Calculated properties

formula & case & theory & remark & core-level Si 2p binding-energy shift (relative to the mean line inside the Si without the defect) [eV] \\
\hline
SiO2 on Si(001) under 1.5% biaxial compression & Si atom (bonded to 1 H at 1.46 Å, 2 O at 1.62 to 1.76 Å and 1 Si at 2.31 Å; bonded to the added H; 0.2 Å into the Si from the interface) at interstitial H (charge +1; 0.5 Å into the amorphous SiO2 from the interface) in a stack & r²SCAN ΔSCF on HSE06 geometries & atoms' shifts narrowly missed their lab check; one small model of the interface; includes a wider rearrangement of the stack; the frozen core made Si's shifts 12% too large in test molecules & 2.93 \\